{"formula": "α-cristobalite SiO2(101) with 4.9 single Si-OH groups per nm²", "case": "reaction O-SiH2(NEt2)* + O → O-SiH(NEt2)* + OH (hydrogen abstraction by a radical; following O-H* + SiH2(NEt2)2 → O-SiH2(NEt2)* + HNEt2; the grafted Si is bonded to one O of the surface), in-plane supercell area 1.63 nm²", "xc": "r²SCAN+rVV10", "remark": "not checked against measurements; the path was followed in a higher electronic state", "reaction energy excluding product desorption (separated reactants to adsorbed products) [eV]": -6.56, "energy needed to release the adsorbed product into the gas phase [eV]": 5.98}
{"formula": "amorphous In-Ga-Zn-O (In:Ga:Zn = 2:2:1)", "case": "O atom (bonded to 1 In and 2 Ga at 1.92 to 2.14 Å), defect-free, melt-quenched sample 6", "xc": "r²SCAN with semicore states", "remark": "such values missed their lab check; a learned potential made the glass", "NQCC C_Q for ¹⁷O [MHz]": 5.69}